Rb2Ag2US4 (C2/m) / r2SCAN+rVV10 / hole effective mass along b 0.94 m₀ / effective hole mass parallel to a 8.0 m₀